First-principles data

Within HSE06 ΔSCF on r2SCAN+rVV10 geometries, an N atom (bonded to 3 Si, and to Hf of the surface) of intact adsorbed trisilylamine on F/a-HfO2 at 6.7 F atoms nm⁻² (surface coverage 0.84 nm⁻²) (remark: not checked against measurements; one small patch, and a learned potential made the glass; the surface is metastable, as it has a lower form) is found to have a core-level N 1s binding-energy shift (relative to N bonded to 3 Si in gaseous SiH3(NSi2H6)) of 0.72 eV.
Within DFT (PBEsol), one Ni adatom on strained Ru(0001) (εxx = εyy = +3%) (remark: the same calculation in r2SCAN+rVV10 missed its lab check on metal adatoms) is found to have an adsorption energy from the free atom (negative if bound) of -4.905 eV.